First-principles data

compound	functional	remark	forward activation barrier from the adsorbed reactant [eV]	transition-state level on the energy profile, with the gas-phase reactant as zero [eV]
dissociation of adsorbed SiClF₃ into SiF₃* and Cl* on Si-terminated NiSi₂(111)	rev-vdW-DF2	this method missed its lab check	0.71	0.45